Computed values

HfCo2Al5 (space group I4/mmm), Mn substituting for Co, 1 in 8
functional: HSE06
remark: doubtful: the cell isn't fully relaxed
substitution energy E<sub>sub</sub>: 0.22 eV

orthorhombic AgCu<sub>2</sub>PS<sub>4</sub> (space group Pmn2<sub>1</sub>), Co replacing Ag, on 1 of 4 sublattice sites
functional: PBEsol
substitution energy E<sub>sub</sub>: 0.62 eV

Zr4S5SeTe2 (space group Pm), Br substituting for S (site 5 of 5), 1 in 15
functional: r2SCAN
remark: doubtful: it includes the strain energy of another functional's geometry
substitution energy E<sub>sub</sub>: 0.18 eV

hexagonal CrMo<sub>2</sub>N<sub>4</sub>W (space group P-6m2), C replacing N (next to 3 Mo and 3 W), on 1 of 16 sublattice sites
functional: PBEsol
substitution energy E<sub>sub</sub>: 0.54 eV

Nb5V (space group C2/m), Hf substituting for Nb (site 3 of 3), 1 in 20
functional: PET-OMAD-S (machine-learned potential)
substitution energy E<sub>sub</sub>: 0.28 eV

MgZr3N (space group Pmmm), O substituting for N, 1 in 6
functional: SevenNet-l3i5 (machine-learned potential)
substitution energy E<sub>sub</sub>: -0.88 eV

monoclinic Al<sub>2</sub>Ir<sub>2</sub>NiZnZr<sub>3</sub> (space group Cm), Ta replacing Zr (site 1 of 2), on 1 of 9 sublattice sites
functional: r²SCAN+SOC
remark: doubtful: it includes the strain energy of another functional's geometry
substitution energy E<sub>sub</sub>: 0.86 eV

triclinic Nb<sub>2</sub>O<sub>5</sub> (space group P-1), Sn replacing Nb, on 1 of 8 sublattice sites
functional: PBEsol
remark: doubtful: it relaxed to a cell whose proportions differ from the given one's by over 8%
substitution energy E<sub>sub</sub>: 5.81 eV

LiSr3Be3B3O9F4 (space group R3m), S substituting for F (3-fold site), 1 in 8
functional: PBEsol
substitution energy E<sub>sub</sub>: 6.89 eV

wolframite-type O<sub>4</sub>ScTa, Cd replacing Sc, on 1 of 4 sublattice sites
functional: PET-OMat-S+D3(BJ) (machine-learned potential)
substitution energy E<sub>sub</sub>: 7.99 eV

rhombohedral C<sub>5</sub>Ti<sub>2</sub>WZr<sub>2</sub> (space group R-3m), Si replacing C (next to 6 Ti), on 1 of 20 sublattice sites
functional: PET-MAD-S 1.6 (machine-learned potential)
substitution energy E<sub>sub</sub>: 2.48 eV

monoclinic O<sub>4</sub>WZn<sub>2</sub> (space group C2/c), S replacing O (3-fold site), on 1 of 16 sublattice sites
functional: PBEsol
substitution energy E<sub>sub</sub>: 3.22 eV

triclinic MnSe<sub>4</sub>TiV (space group P1), Mg replacing Ti, on 1 of 4 sublattice sites
functional: r²SCAN+rVV10
remark: doubtful: it includes the strain energy of another functional's geometry
substitution energy E<sub>sub</sub>: 1.15 eV

trigonal Se<sub>4</sub>SnTi (space group P-3m1), Sb replacing Ti, on 1 of 6 sublattice sites
functional: r²SCAN+D3(BJ)
substitution energy E<sub>sub</sub>: 3.18 eV

trigonal Mo<sub>2</sub>N<sub>4</sub>TiV (space group P3m1), Sn replacing vanadium, on 1 of 4 sublattice sites
functional: PBEsol
substitution energy E<sub>sub</sub>: 5.64 eV

tetragonal RuSn<sub>3</sub>Y (space group I4mm), Sc replacing Y, on 1 of 5 sublattice sites
functional: TM
remark: doubtful: it includes the strain energy of another functional's geometry
substitution energy E<sub>sub</sub>: 1.24 eV

fergusonite GdNbO<sub>4</sub>, C replacing O (3-fold site), on 1 of 16 sublattice sites
functional: HSE06
remark: doubtful: it includes the strain energy of another functional's geometry
substitution energy E<sub>sub</sub>: 8.88 eV

GeS (space group Amm2), Sb substituting for Ge (4-fold site), 1 in 12
functional: r²SCAN+rVV10
substitution energy E<sub>sub</sub>: 0.46 eV

TlAu3O6 (space group C2/m), Pb substituting for Au (site 2 of 2), 1 in 9
functional: r²SCAN+rVV10
substitution energy E<sub>sub</sub>: -1.02 eV

monoclinic C<sub>4</sub>TaV<sub>2</sub>W (space group P2/m), Cr replacing W, on 1 of 4 sublattice sites
functional: PBEsol
substitution energy E<sub>sub</sub>: 0.08 eV

rhombohedral Hf<sub>2</sub>Mg<sub>2</sub>Pt<sub>3</sub> (space group R3m), Ag replacing Mg (13-fold site), on 1 of 8 sublattice sites
functional: r²SCAN+SOC
remark: doubtful: it includes the strain energy of another functional's geometry
substitution energy E<sub>sub</sub>: 1.28 eV

TiAlN (space group I-4m2), Cr substituting for Ti, 1 in 10
functional: LDA
remark: doubtful: it includes the strain energy of another functional's geometry
substitution energy E<sub>sub</sub>: 1.55 eV

monoclinic Hf<sub>2</sub>Se<sub>8</sub>TaTi (space group C2/m), Sb replacing Se (next to 1 Hf and 2 Ta), on 1 of 24 sublattice sites
functional: LDA
remark: doubtful: it includes the strain energy of another functional's geometry
substitution energy E<sub>sub</sub>: 1.80 eV

1T-TiS2 (space group P-3m1), Cd substituting for Ti, 1 in 9
functional: PET-OMat-S+D3(BJ) (machine-learned potential)
substitution energy E<sub>sub</sub>: 4.70 eV